formula, symmetry, case, method, result
KBO2, "R-3c, #167", -, r2SCAN, electron Fröhlich parameter αe 3.52; electron polaron binding energy Ep 167 meV; polaron-renormalized electron effective mass 1.3 m0; hole Fröhlich parameter αh 8.20; average LO phonon energy 45 meV
Ba8Al10O5(BO3)12, P-1, -, r2SCAN, frequency of the strongest IR mode 1237 cm-1; absolute infrared intensity of the most intense band 8309 km/mol; IR intensity summed over all modes 53400 km/mol; highest polar LO phonon frequency 1421 cm-1
IrAsS, "Pca21, #29", -, r2SCAN, mean on-site force constant Φii of Ir 336 N/m; mean on-site force constant Φii of As 275 N/m; mean on-site force constant Φii of S 232 N/m
Ba3AlAs3, "Cmce, #64", -, HSE06, electronic part of the relative permittivity (εel) 7.97; refractive index (RI) 2.82; birefringence Δn 0.127; sub-gap reflectivity R 0.227; electronic polarizability 37.9 Å³ per formula unit
CuInSeS, Cc, -, r2SCAN, rms atomic displacement of copper per Cartesian direction at 0 K 0.055 Å; rms atomic displacement of indium per Cartesian direction at 0 K 0.041 Å; rms atomic displacement of selenium per Cartesian direction at 0 K 0.043 Å; rms atomic displacement of sulfur per Cartesian direction at 0 K 0.051 Å
AgInSnTe4, "I-4, #82", at 300 K, r²SCAN+rVV10, frequency below which phonons contribute 50% of κL 26 cm-1; frequency below which phonons contribute 90% of κL 45 cm-1
BaAu2GeSe4, "I222, #23", -, r²SCAN+rVV10, computed VBM–CBM gap 0.61 eV
SmCuCd, "P-62m, #189", -, r2SCAN, root-mean-square Fermi velocity 0.43 ×10⁶ m/s; electron–phonon coupling-weighted log-average phonon energy ħω_log 9.7 meV; Allen–Dynes root-mean-square phonon frequency ω2 11 meV; product λ⟨ω²⟩ of electron-phonon coupling strength and mean-square phonon energy 64 meV²; energy below which phonons contribute 50% of the EPC constant λ 9.7 meV; high-energy cut-off of the phonon spectrum 23 meV
BaCaMgAs2, Cmc21, -, r²SCAN+rVV10, "spontaneous polarization 18.8 μC cm⁻²; barrier height for polarisation switching, upper bound 47.8 meV per atom; polar well depth ΔE per atom (upper bound) 47.8 meV per atom; upper limit on the intrinsic ferroelectric switching field Esw 23.6 MV/cm; excess energy of the non-polar reference phase over the polar crystal 47.8 meV per atom"
Cu2NiMn3O8, "R-3m, #166", at 600 K, r²SCAN+U, cubic force at classical thermal amplitudes (% of harmonic) 24; four-phonon scattering as a percentage of all scattering of heat-carrying phonons 9; percentage of lattice thermal conductivity from wave-like tunnelling 23
Sr4BiNTe, "I4mm, #107", -, r²SCAN+rVV10, mean on-site force constant Φii of Sr 74 N/m; mean on-site force constant Φii of Bi 65 N/m; mean on-site force constant Φii of N 103 N/m; mean on-site force constant Φii of Te 52 N/m
InAsS4, "I-4, #82", -, r²SCAN and r²SCAN+rVV10, electronic part of the relative permittivity (εel) 5.52; ionic contribution to the dielectric constant 3.53; refractive index (RI) 2.35; birefringence Δn 0.069; sub-gap reflectivity R 0.162; electronic polarizability 21.8 Å³ per formula unit
Ba2GaSbO, "P21/m, #11", -, r²SCAN+rVV10, phonon cut-off frequency ν_max 517 cm-1; highest zone-centre LO frequency 517 cm-1; phonon band center 146 cm-1; TD derived from the average phonon frequency 281 K; largest phonon band gap 142 cm-1; zero-point energy (ZPE) 27.2 meV per atom
Y4C3, "I-43d, #220", -, r2SCAN, mean on-site force constant Φii of Y 173 N/m; mean on-site force constant Φii of C 123 N/m
Cu2BeSiTe4, "I-42m, #121", -, HSE06 + spin-orbit coupling, intrinsic a-axis thermopower at room temperature -168 μV/K; intrinsic a-axis thermopower at 600 K -157 μV/K; intrinsic a-axis thermopower at 900 K -111 μV/K; Seebeck coefficient Sc of the undoped material at room temperature 34 μV/K; Seebeck coefficient Sc of the undoped material at 600 K 85 μV/K; Seebeck coefficient Sc of the undoped material at 900 K 151 μV/K
LiGeNbO5, "Pnma, #62", -, r2SCAN, highest polar LO phonon frequency 980 cm-1